Simulation summary

## wurtzite GaN, iron incorporated on the gallium sublattice, charge 0, spin 5/2, about C3v symmetry, nucleus: Ga with 4 N at 1.95 Å, 3.18 Å from the atom with the most spin, mean of 3 alike
HSE06 hybrid DFT results
remark: the isotropic part lacks core polarization
principal value of A(⁶⁹Ga) closest to zero: 2.95 MHz
gallium-69 hyperfine parameter along the principal axis of second-strongest coupling: 3.68 MHz
⁶⁹Ga A-tensor eigenvalue of largest magnitude: 6.35 MHz